Calculated properties

At the r²SCAN level, ZnAlAsS (space group R3m) shows an a-axis lattice constant of 3.930 Å, a c of 19.07 Å, a density of 3.894 g/cm^3, an average nearest-neighbour interatomic distance of 2.358 Å, a shortest S–neighbor distance in the first coordination shell of 2.304 Å and a distance from sulfur to the furthest atom in its first coordination sphere of 2.413 Å. According to PET-MAD-S 1.6 (machine-learned potential), the copper niobium antimonide CuNb2Sb3 (space group P-4m2) (ε_[001] = -1.5%, uniaxial) (remark: without LO-TO splitting) has a highest Γ-point phonon frequency of 222 cm⁻¹.